K2LaAcTe4 (space group P2/m) was studied in r²SCAN+rVV10, where its average QTAIM charge of K equals 0.80 e, its average QTAIM charge of La equals 1.77 e, its average QTAIM charge of Ac equals 1.91 e and its average QTAIM charge of Te equals -1.32 e.
Within r²SCAN, EuRuGe (space group P4/nmm) is found to have an average QTAIM charge of Eu of 1.20 e, an average QTAIM charge of Ru of -0.64 e and an average QTAIM charge of Ge of -0.55 e.
KGaP2S7 (space group C2) was studied in r²SCAN, where its average QTAIM charge of K equals 0.88 e, its average QTAIM charge of Ga equals 1.40 e, its average QTAIM charge of P equals 1.60 e and its average QTAIM charge of S equals -0.78 e.
Mg2ZnSe2S (space group Cmc2_1) was studied in r²SCAN, where its average QTAIM charge of Mg equals 1.66 e, its average QTAIM charge of Zn equals 0.92 e, its average QTAIM charge of Se equals -1.45 e and its average QTAIM charge of S equals -1.33 e.
Within r²SCAN, MoMnGaC (space group P-6m2) is found to have an average QTAIM charge of Mo of 0.83 e, an average QTAIM charge of Mn of 0.85 e, an average QTAIM charge of Ga of -0.25 e and an average QTAIM charge of C of -1.43 e.
Within r²SCAN, CaMg3Pt (space group P2_1/m) is found to have an average QTAIM charge of Ca of 1.35 e, an average QTAIM charge of Mg of 0.70 e and an average QTAIM charge of Pt of -3.44 e.
ScMg4Ga5 (space group P4/mmm) was studied in r²SCAN, where its average QTAIM charge of Sc equals 1.35 e, its average QTAIM charge of Mg equals 1.55 e and its average QTAIM charge of Ga equals -1.51 e.
Within r²SCAN, Ti6Rh5Pt (space group Immm) is found to have an average QTAIM charge of Ti of 1.41 e, an average QTAIM charge of Rh of -1.36 e and an average QTAIM charge of Pt of -1.70 e.